{"compound": "Sr2CN2F2", "space_group": "P-3m1, no. 164", "system": "(11-20) surface, 10.0 Å thick layer", "method": "GAM", "electron affinity [eV]": 1.18}
{"compound": "Sr2CaAu2", "space_group": "P4/mbm", "system": "neutral Au vacancy, 40-atom cell", "method": "MS-B86bl", "density of states within about 0.4 eV of the Fermi level [states/eV per atom]": 0.600}
{"compound": "TaNb2MoS8", "space_group": "P-6m2, no. 187", "system": "V_S^0 (site 4 of 4), 48-atom cell, μi = μi(pure element)", "method": "MACE-MPA-0 (machine-learned potential)", "remark": "doubtful: it includes the strain energy of another functional's geometry", "defect formation energy [eV]": 2.47}
{"compound": "HfTa5C6", "space_group": "P-3m1, no. 164", "system": "Zr_Hf, 1 in every 4 substituted", "method": "r2SCAN+SOC", "remark": "doubtful: it includes the strain energy of another functional's geometry", "substitution energy [eV]": 0.16}
{"compound": "In3Al2P4As", "space_group": "Imm2, no. 44", "system": "(0 1 0) surface, 8.1 Å thick layer", "method": "HSE06", "ionization potential [eV]": 5.63}
{"compound": "Ru2O5", "space_group": "C2/m, no. 12", "method": "BEEF-vdW", "density of states within about 0.2 eV of the Fermi level [states/eV per atom]": 0.420}
{"compound": "SrMg4La", "space_group": "F-43m, no. 216", "system": "O_i^0, 24-atom cell, μi = μi(pure element)", "method": "WC", "remark": "doubtful: it includes the strain energy of another functional's geometry", "defect formation energy [eV]": -4.77}
{"compound": "Cu2Te", "space_group": "C2/m, no. 12", "system": "Cu_i^0, in the copper-rich limit, using a cell of 24 atoms", "method": "SG4", "remark": "doubtful: it includes the strain energy of another functional's geometry", "defect formation energy [eV]": 0.45}
{"compound": "MgCd2SSe2", "space_group": "Cmc21, no. 36", "system": "(1 0 0) surface, 18.9 Å thick layer", "method": "HSE06", "computed band gap [eV]": 2.70}
{"compound": "Zr4NbAu3", "space_group": "P4/mmm, no. 123", "system": "Hf_Nb, 1 in every 4 substituted", "method": "HSE06", "density of states within about 0.4 eV of the Fermi level [states/eV per atom]": 0.780}
{"compound": "Pt5AlSn", "space_group": "P4/mmm, no. 123", "system": "Pt_Sn^0, calculated in a cell of 28 atoms", "method": "r2SCAN+SOC", "density of states within about 0.4 eV of the Fermi level [states/eV per atom]": 0.591}
{"compound": "NbWGe4", "space_group": "C2/m, no. 12", "method": "MACE-MPA-0 (machine-learned potential)", "volume [Å³ per atom]": 16.0}
{"compound": "Cu11SbAs4Se16", "space_group": "P1, no. 1", "method": "r2SCAN", "lattice constant a [Å]": 7.757, "lattice constant b [Å]": 7.873, "lattice constant c [Å]": 12.53}
{"compound": "chalcopyrite AgAlTe₂", "system": "Be-for-Ag substitution, substitution level 1/10", "method": "mBEEF", "remark": "doubtful: it includes the strain energy of another functional's geometry", "substitution energy [eV]": 1.60}
{"compound": "Sc2IrO6", "space_group": "P42/mnm, no. 136", "system": "(0 0 1) surface, 18.7 Å thick layer", "method": "LDA", "remark": "doubtful: it includes the strain energy of another functional's geometry", "surface energy [J/m²]": 1.60}
{"compound": "orthorhombic CuGeO3", "system": "2D sheet, number of layers: 1", "method": "LDA+U", "remark": "not the ground state", "electron affinity [eV]": 6.19}
{"compound": "Nb6MnAl", "space_group": "Pm-3", "system": "Co substituting for Mn, 1 in 4", "method": "SOGGA", "substitution energy [eV]": -0.14}
{"compound": "Ba2IrAuGe", "space_group": "P4/nmm", "method": "PBEsol", "energy of formation [eV per atom]": -0.55}
{"compound": "Ca2AgPdZn", "space_group": "C2/c, no. 15", "method": "rev-vdW-DF2", "computed band gap [eV]": 0.00}
{"compound": "Ru2Co3Ni2", "space_group": "Cm, no. 8", "method": "PBEsol", "density of states within about 0.4 eV of the Fermi level [states/eV per atom]": 1.438, "spin polarisation near the Fermi level [%]": -13.16, "largest spin moment on one atom [μB]": 1.257}
{"compound": "Cr2Pd2C", "system": "slab model of the (10-11) surface, around 7 Å in thickness, indices relative to the ordered structure's axes, outermost Cr exchanged for Fe", "method": "PBEsol", "mean distance to the nearest neighbour [Å]": 2.186, "height between the outermost atoms [Å]": 6.016, "distance from a replaced site to the nearest atom of the rest of the film [Å]": 1.892}
{"compound": "LaSn", "system": "slab model of the (001) surface, ca. 13 Å thick, outermost lanthanum exchanged for barium", "method": "PBEsol", "density of states within about 0.2 eV of the Fermi level [states/eV per atom]": 0.904}
{"compound": "Li3Hg2In3Se8", "space_group": "P-4, no. 81", "method": "SevenNet-0 (machine-learned potential)", "bulk modulus [GPa]": 31}
{"compound": "Mg4Pt2PdAu", "space_group": "R-3m, no. 166", "system": "V_Au^0, 32-atom cell, μi = μi(pure element)", "method": "PBEsol", "defect formation energy [eV]": 0.98}